Computed values

When Ga2TeSe (space group P6_3mc, hexagonal) is calculated with PBE+D3(BJ), the harmonic mean of the directional hole effective masses is 0.138 m_e.

We ran PBE on In3Al2As4Sb (space group Cm, monoclinic) and found that its harmonic mean of the directional hole effective masses is 0.075 m_e.

We ran vdW-DF-cx on a sheet of γ-GaSe (space group R3m) (2 layers) and found that its harmonic mean of the directional hole effective masses is 2.972 m_e.

When CaMgSe2 (space group P4/mmm) is calculated with LDA, the harmonic mean of the directional hole effective masses is 0.307 m_e, the Hill-averaged shear modulus GH is 39.85 GPa, the Young's modulus (Voigt–Reuss–Hill average) is 98.38 GPa, the Poisson's ratio (Hill) is 0.234, the polycrystalline P-wave velocity is 5.264 km s⁻¹ and the transverse sound velocity vt of the polycrystalline aggregate is 3.100 km s⁻¹.

We ran vdW-DF-cx on InSbSe3 (space group R3m) and found that its harmonic mean of the directional hole effective masses is 0.374 m_e.

We ran PBEsol on NaLiTa2O6 (space group R3) and found that its harmonic mean of the directional hole effective masses is 2.304 m_e, its Hill-averaged shear modulus GH is 81.84 GPa, its Young's modulus (Voigt–Reuss–Hill average) is 200.4 GPa, its C11 is 228.5 GPa, its C12 is 45.75 GPa and its C13 is 76.16 GPa.

We ran PBE+D4 on GaS (space group R-3m, rhombohedral) and found that its harmonic mean of the directional hole effective masses is 0.387 m_e.

When Cs4PbCl6 (space group R-3c, rhombohedral) is calculated with PBE (remark: doubtful), the harmonic mean of the directional hole effective masses is 5.069 m_e.

When a two-dimensional crystal of r-BN (space group R3m, rhombohedral) (5-layer-thick film) is calculated with LDA, the harmonic mean of the directional hole effective masses is 1.094 m_e.

When BiTeI (space group P6_3mc, hexagonal) is calculated with r²SCAN+D3(BJ), the harmonic mean of the directional hole effective masses is 0.787 m_e.

When Cd4SeS2Te (space group Pm) is calculated with WC (remark: doubtful), the harmonic mean of the directional hole effective masses is 0.514 m_e.

We ran PBE+D3(BJ) on NiTiCl6 (space group R3, rhombohedral) (remark: doubtful) and found that its harmonic mean of the directional hole effective masses is 3.673 m_e.

When MgZnCdO3 (space group Cm) is calculated with r2SCAN, the harmonic mean of the directional hole effective masses is 0.738 m_e and the enthalpy of mixing ΔH_mix from the Cm end members MgZn2O3 and MgCd2O3 is 0.793 meV/atom.

We ran PBEsol+U on BaSrZrTiO6 (space group F-43m, cubic) (remark: doubtful) and found that its harmonic mean of the directional hole effective masses is 1.189 m_e.

When Cd2InGa3S8 (space group C2, monoclinic) is calculated with r²SCAN+D3(BJ), the harmonic mean of the directional hole effective masses is 0.622 m_e.

We ran PBE+D3(BJ) on SnSiO4 (space group C222_1, orthorhombic) (remark: doubtful: it relaxed to a cell whose proportions differ from the given one's by over 8%) and found that its harmonic mean of the directional hole effective masses is 4.746 m_e.

When KLaZr2O6 (space group I-42m, tetragonal) is calculated with AM05, the harmonic mean of the directional hole effective masses is 1.302 m_e.

When a sheet of Al5InGa2Se8 is calculated with AM05 (remark: doubtful), the harmonic mean of the directional hole effective masses is 3.697 m_e.

When InGa2Al2As5 (space group Cm) is calculated with LDA, the harmonic mean of the directional hole effective masses is 0.126 m_e.

We ran GLLB-SC on Bi4ZnCdS8 (space group I-4, tetragonal) and found that its harmonic mean of the directional hole effective masses is 1.271 m_e.

We ran PBEsol on InGaS3 (space group R3c, rhombohedral) and found that its harmonic mean of the directional hole effective masses is 0.610 m_e, its Hill-averaged shear modulus GH is 27.15 GPa, its Young's modulus (Voigt–Reuss–Hill average) is 73.75 GPa, its C11 is 141.1 GPa and its C12 is 80.81 GPa.

When a two-dimensional crystal of CdCl2 (space group P-4m2, tetragonal) (2-layer-thick film) is calculated with PBE+D3(BJ) (remark: doubtful), the harmonic mean of the directional hole effective masses is 1.423 m_e.

We ran r²SCAN+D3(BJ) on WMoTeSSe2 (space group Pm) and found that its harmonic mean of the directional hole effective masses is 0.990 m_e and its enthalpy of mixing ΔH_mix from the Pm end members WMoS2Se2 and WMoTe2Se2 is 12.29 meV/atom.

When ThSe3 (space group P2_1/m, monoclinic) is calculated with mBJ (remark: doubtful), the harmonic mean of the directional hole effective masses is 1.658 m_e.